Computed values

r²SCAN run on ZrSrGeO5 (C2/c, no. 15) finished: energy to create one oxygen vacancy on a crystal facet = 3.18 eV
r²SCAN run on ordered Zr0.75Ti0.25N (Pm-3m, no. 221) finished: modulus of elasticity in shear = 165 GPa, modulus of elasticity = 409 GPa
r²SCAN run on Al2Fe3Mn4 (P-1, no. 2), (2-12) facet finished: surface formation energy = 1.90 J m⁻²
r2SCAN+rVV10 run on Ir2Y5O12 (C2/m, no. 12) finished: mass density = 6.80 g/cm^3, E_hull (compound itself excluded from the hull) = 13 meV atom⁻¹, crystal binding energy relative to isolated atoms = 6.66 eV per atom
r2SCAN+rVV10 run on FeAsTe (P21/c, no. 14) finished: cell volume per atom = 17.7 A^3/atom
HSEsol run on SnNd8Ag7Cs16Br48 (Fm-3m, no. 225) (remark: 4f moments left out; the magnetic order is undecided) finished: net spin moment = 0.01 Bohr magnetons per atom
HSE run on Y5ScN6 (C2/m) finished: calculated direct band gap = 1.56 eV, calculated Eg^SOC = 1.03 eV, mass density = 5.66 g/cm^3, E_hull (compound itself excluded from the hull) = 35 meV atom⁻¹
r²SCAN run on Pt2Te (P63/mmc, no. 194), P_i finished: P binding energy (one added atom) = -0.28 eV, ΔV on adding one P atom = 17.2 Å3, change in total magnetic moment of the cell on adding one P atom = 0.00 Bohr magnetons
DD-RSH-CAM run on ScKHBP2O9 (P-1, no. 2) finished: offset of the lowest direct gap above the band gap calculated with DD-RSH-CAM = 0.06 eV
r2SCAN+rVV10 run on BaSiP2 (C2/c, no. 15) finished: B0 = 39 GPa
r²SCAN run on Ti2Ta3Mo4 (I4/mmm) finished: ΔEf = -0.14 eV per atom
r2SCAN, with faces that a learned potential relaxed and DFT didn't run on NaCo3O6 (C2/m) finished: nanoparticle formation energy ΔEf at a size of 5 nm, using slab models relaxed only with a machine-learned interatomic potential = -1.257 eV per atom
r2SCAN+rVV10 run on Cu5S4 (P3m1) finished: net spin moment = 0.00 Bohr magnetons per atom
r²SCAN run on NiLaAsH (P4/nmm, no. 129) (remark: another defect is cheaper) finished: lowest E_f (antisite pair) = 4.80 eV
r2SCAN+rVV10 run on CrOF (Pmmn, no. 59) finished: mass density = 4.51 g/cm^3, E_hull (compound itself excluded from the hull) = 50 meV atom⁻¹, crystal binding energy relative to isolated atoms = 5.22 eV per atom
DFT-LDA run on orthorhombic PtSi (Pnma), (210) surface finished: electron work function = 5.35 eV; vs lab value: PtSi (Pnma): work function = 5.4 eV (300 K)
r2SCANh run on ordered Cd0.2Zn0.8Te (I-4, no. 82) finished: calculated direct band gap = 2.18 eV, mass density = 5.65 g/cm^3
r²SCAN run on Sr2Pt2Cu (Immm) finished: calculated energy band gap = 0.00 eV
r²SCAN run on In2AgAsS2 (I-4m2, no. 119) finished: cell volume per atom = 25.9 A^3/atom
HSE06+D3 run on GeSb4Se7 (P-3m1, no. 164) finished: net spin moment = 0.00 Bohr magnetons per atom
the study of doping limits (r2SCAN, against HSE06's band edges) run on hexagonal yttrium indate (P63cm, no. 185) finished: n-type dopability limit below the conduction-band minimum (CBM) = -0.86 eV, Fermi-level limit for hole doping, measured upward from the top of the valence band = 0.97 eV
r²SCAN run on InAg2Y (Fm-3m, no. 225), Vac_Y^0, Y-rich finished: formation energy = 1.70 eV
HSE run on In2C3N6 (R-3c, no. 167) finished: calculated energy band gap = 3.38 eV
r²SCAN run on NbZrSb (I4/mmm, no. 139) finished: modulus of elasticity in shear = 43 GPa, modulus of elasticity = 116 GPa